DFT results

formula & symmetry & theory & m$_h$* (harmonic average over directions) [mₑ] \\
\hline
Mg$_2$CaS$_3$ & P$\bar{3}$m1 & r²SCAN & 0.554 \\